First-principles data

According to HSE06, tetragonal RaCaTi2O6 (P4/mmm) has a least vertical distance from the electrons' band to the next, near its edge, in HSE06, up to 5 eV of 0.00 eV.

At the HSE06 level, orthorhombic Sr3Zr2O7 (Ccce) shows a least vertical distance from the electrons' band to the next, near its edge, in HSE06, up to 5 eV of 0.03 eV.

At the HSE06 level, orthorhombic ScGaN2 (Pna2_1) shows a least vertical distance from the electrons' band to the next, near its edge, in HSE06, up to 5 eV of 0.01 eV.

At the HSE06 level, BaZn2O3 (Immm) shows a least vertical distance from the electrons' band to the next, near its edge, in HSE06, up to 5 eV of 2.08 eV.

According to HSE06, monoclinic Sn8O8(TeO4)(SO4)7 (C2) (carriers: electrons) has a least vertical distance from the electrons' band to the next, near its edge, in HSE06, up to 5 eV of 1.20 eV.

According to HSE06, scheelite-type lutetium vanadate has a least vertical distance from the electrons' band to the next, near its edge, in HSE06, up to 5 eV of 0.14 eV.

At the HSE06 level, hexagonal LuGaO3 (P6_3cm) shows a least vertical distance from the electrons' band to the next, near its edge, in HSE06, up to 5 eV of 1.13 eV.

According to HSE06, wurtsalt ZnZrN2 (carriers: electrons) has a least vertical distance from the electrons' band to the next, near its edge, in HSE06, up to 5 eV of 1.63 eV.

According to HSE06, tetragonal Ba2ZnN2 (I4/mmm) has a least vertical distance from the electrons' band to the next, near its edge, in HSE06, up to 5 eV of 1.33 eV.

At the HSE06 level, rhombohedral Cd2In2O5 (R3m) shows a least vertical distance from the electrons' band to the next, near its edge, in HSE06, up to 5 eV of 1.98 eV.

According to HSE06, rhombohedral Cd2Al2O5 (R3m) has a least vertical distance from the electrons' band to the next, near its edge, in HSE06, up to 5 eV of 1.65 eV.

At the HSE06 level, tetragonal DyNbO4 (dysprosium orthoniobate) (I4_1/a) (remark: without spin-orbit coupling) shows a least vertical distance from the electrons' band to the next, near its edge, in HSE06, up to 5 eV of 0.00 eV.

According to HSE06, orthorhombic Mg2VN3 (Cmc2_1) has a least vertical distance from the electrons' band to the next, near its edge, in HSE06, up to 5 eV of 0.18 eV.

According to HSE06, orthorhombic TaSbO4 (Pnna) has a least vertical distance from the electrons' band to the next, near its edge, in HSE06, up to 5 eV of 0.00 eV.

According to HSE06, monoclinic GaV3O9 (P2_1/m) has a least vertical distance from the electrons' band to the next, near its edge, in HSE06, up to 5 eV of 0.24 eV.

According to HSE06, monoclinic InTa3O9 (P2_1/m) has a least vertical distance from the electrons' band to the next, near its edge, in HSE06, up to 5 eV of 0.25 eV.

At the HSE06 level, ε-silver vanadium oxide shows a least vertical distance from the electrons' band to the next, near its edge, in HSE06, up to 5 eV of 1.14 eV.

According to HSE06, monoclinic strontium metaniobate has a least vertical distance from the electrons' band to the next, near its edge, in HSE06, up to 5 eV of 0.09 eV.

At the HSE06 level, brownmillerite Sr2ScGaO5 shows a least vertical distance from the electrons' band to the next, near its edge, in HSE06, up to 5 eV of 1.09 eV.

According to HSE06, GaAlN2 (Pna21) has a least vertical distance from the electrons' band to the next, near its edge, in HSE06, up to 5 eV of 2.20 eV.

According to HSE06, monoclinic ZnBeGe2N4 (Pc) has a least vertical distance from the electrons' band to the next, near its edge, in HSE06, up to 5 eV of 1.87 eV.

At the HSE06 level, orthorhombic Bi3GaO6 (Cmc2_1) shows a least vertical distance from the electrons' band to the next, near its edge, in HSE06, up to 5 eV of 0.31 eV.

At the HSE06 level, zircon-type yttrium orthoarsenate shows a least vertical distance from the electrons' band to the next, near its edge, in HSE06, up to 5 eV of 1.99 eV.

According to HSE06, rhombohedral Ba3Lu4O9 (R3) has a least vertical distance from the electrons' band to the next, near its edge, in HSE06, up to 5 eV of 0.79 eV.